Simulation summary

| compound | symmetry | theory | remark | SrCaAg–SrCaMg mixing energy (C2/m endmembers as reference) [meV/atom] |
|---|---|---|---|---|
| Sr4Ca4MgAg3 | P1, #1 | DFT (PBEsol) | doubtful: the cell and its end members may not have kept one structure | 8.670 |